Formula	Theory	Share of atoms swapped into the seed layer [%]
copper deposited at 2 monolayers per second on the (100) surface of palladium held at 400 K and −2% strain	PBE hop and exchange barriers with kinetic Monte Carlo	0.0
gold deposited at 0.3 monolayers per second on the (100) surface of palladium held at 330 K and −2% strain	PBE hop and exchange barriers with kinetic Monte Carlo	0.0
Cu on Rh(100), at 350 K and 0.001 ML/s	PBE hop and exchange barriers with kinetic Monte Carlo	0.0